Ni₃Sc₂Ge (P6₃/mmc); GGA-PBEsol; N(E) within ~0.4 eV of EF 0.627 states/eV per atom
Zn₇Rh (Fm3̄m), neutral V_Zn (next to 2 Rh and 10 Zn), 32-atom supercell; DFT-LDA; N(E) within ~0.4 eV of EF 0.365 states/eV per atom
Al₈CoZr₂ (P4/mmm); r²SCAN; N(E) within ~0.4 eV of EF 0.336 states/eV per atom
MoP (P3m1); AM05; N(E) within ~0.4 eV of EF 0.413 states/eV per atom
Co₃Cr (P4/mmm); GGA-PBEsol; N(E) within ~0.4 eV of EF 1.382 states/eV per atom; spin polarization near the Fermi level -16.51 %; maximum local spin moment 1.523 Bohr magnetons
Pt₃Nb (P2₁/m), Sn_Pt (site 3 of 4), 1 of 24 replaced; GGA-PBEsol; N(E) within ~0.4 eV of EF 0.533 states/eV per atom
Cu₆AgCo (P4/mmm); optPBE-vdW; N(E) within ~0.4 eV of EF 0.651 states/eV per atom; spin polarization near the Fermi level -52.23 %; maximum local spin moment 1.179 Bohr magnetons
Mg2NiCoSb2 (Ibam); HISS; N(E) within ~0.4 eV of EF 0.189 states/eV per atom; spin polarization near the Fermi level 6.92 %; maximum local spin moment 1.852 Bohr magnetons
D019 Mg3Y (P63/mmc), neutral Mg interstitial, 24-atom cell; DFT-LDA; N(E) within ~0.4 eV of EF 0.615 states/eV per atom
WTa₃ (P4/mmm); GGA-PBEsol; N(E) within ~0.4 eV of EF 1.064 states/eV per atom
GaAl₅Ni₄Pt₂ (I4mm), widely separated impurity pair; WC; N(E) within ~0.4 eV of EF 0.409 states/eV per atom
Mg2HfIn (P4/mmm), neutral Mg vacancy, 32-atom cell; r²SCAN+D3(BJ); N(E) within ~0.4 eV of EF 0.447 states/eV per atom
NiHfP (P6̄m2), Cu_Ni, 1 of 12 replaced; r²SCAN; N(E) within ~0.4 eV of EF 0.446 states/eV per atom
GaTi₆Si (P6̄m2), Al_Si, 1 of 6 replaced; GAM; N(E) within ~0.4 eV of EF 0.997 states/eV per atom
CuAgRhI6 (R3); DFT-LDA; N(E) within ~0.4 eV of EF 0.782 states/eV per atom
inverse Heusler CoFe₂Ge, Sc_Co, 1 of 8 replaced; r²SCAN+rVV10; N(E) within ~0.4 eV of EF 0.603 states/eV per atom; spin polarization near the Fermi level -35.42 %; total spin magnetic moment of the cell 45.4 Bohr magnetons; maximum local spin moment 2.894 Bohr magnetons
NiCoMn₂ (C2/m); GGA-PBEsol; N(E) within ~0.4 eV of EF 1.361 states/eV per atom; mixing energy relative to MnCo and MnNi in the Pmma structure 13.64 meV atom⁻¹
CoIrCu4In6 (C2/m); vdW-DF; N(E) within ~0.4 eV of EF 0.373 states/eV per atom
NbWMo2Si8 (I4/mmm), neutral Si vacancy (next to 4 Mo, 1 Nb and 5 Si), 24-atom cell; WC; N(E) within ~0.4 eV of EF 0.382 states/eV per atom
InV₄Nb (F4̄3m), neutral vanadium antisite on the In site, 24-atom supercell; r²SCAN; N(E) within ~0.4 eV of EF 1.108 states/eV per atom
Ga₃ZnCo₄ (P4/mmm), neutral Ga_Co (next to 4 Ga and 4 Zn), 32-atom supercell; GGA-PBEsol; N(E) within ~0.4 eV of EF 0.574 states/eV per atom; spin polarization near the Fermi level 2.01 %; maximum local spin moment 0.239 Bohr magnetons
MnP-type PdSi, Co_Pd, 1 of 16 replaced; GGA-PBEsol; N(E) within ~0.4 eV of EF 0.273 states/eV per atom
Cu₄PbCa₃As₄F₄ (I4mm); r²SCAN; N(E) within ~0.4 eV of EF 0.381 states/eV per atom
MoW₄NbC₆ (P6̄m2), neutral Mo_W (site 1 of 2), 48-atom supercell; r²SCAN; N(E) within ~0.4 eV of EF 0.266 states/eV per atom
CoIr (R3m); r²SCAN (remark: not the ground state); N(E) within ~0.4 eV of EF 1.052 states/eV per atom; spin polarization near the Fermi level -34.58 %; maximum local spin moment 2.023 Bohr magnetons
Au₄SrSb (F4̄3m), neutral Au_Sb, 24-atom supercell; GGA-PBEsol; N(E) within ~0.4 eV of EF 0.308 states/eV per atom
Ga₃In₅Te₈ (I4/mmm), neutral Te_Ga (site 1 of 2), 32-atom supercell; DFT-LDA; N(E) within ~0.4 eV of EF 0.412 states/eV per atom
FePd4Co2Pt2 (C2/m); TASK; N(E) within ~0.4 eV of EF 0.793 states/eV per atom; spin polarization near the Fermi level -66.14 %; maximum local spin moment 3.454 Bohr magnetons
MoTi₇C₄ (R3m), neutral Tiᵢ, 24-atom supercell; r²SCAN; N(E) within ~0.4 eV of EF 0.578 states/eV per atom
Ta2AlC MAX phase (P63/mmc), Be substituting for Al, 25% Be; GGA-PBEsol; N(E) within ~0.4 eV of EF 0.355 states/eV per atom
CoIrMo₂ (P4/mmm); HSEsol; N(E) within ~0.4 eV of EF 0.465 states/eV per atom
Ga₃PdRh₂Sc₃ (P31m), neutral V_Ga, 27-atom supercell; rev-vdW-DF2; N(E) within ~0.4 eV of EF 0.643 states/eV per atom